We ran optB88-vdW on Ti₃Ru (space group Cmcm, orthorhombic) and found that its formation energy is -0.38 eV/atom.
When Al₃In₃SbAs₅ (space group Cm, monoclinic) is calculated with r²SCAN, the formation energy is -0.25 eV/atom.
When NiZnTe (space group F4̄3m, cubic) is calculated with RPA@r2SCAN, the formation energy is -0.25 eV/atom.
When SbAsSSe₂ (space group C2/m, monoclinic) is calculated with PET-OMat-S+D3(BJ) (machine-learned potential), the formation energy is -0.22 eV/atom.
When Bi₂GaO₄F (space group C2/m, monoclinic) is calculated with r2SCAN+D3(BJ), the formation energy is -1.70 eV/atom.
We ran HSE on Na2Ag2TiS4 (space group C222) and found that its formation energy is -0.97 eV/atom.
We ran HSE on MgCd₃Te₄ (space group I4̄2m, tetragonal) and found that its formation energy is -0.71 eV/atom.
When V2Ru3Ir3 (space group P-6m2) is calculated with LDA (remark: doubtful: it includes the strain energy of another functional's geometry), the formation energy is -0.33 eV/atom.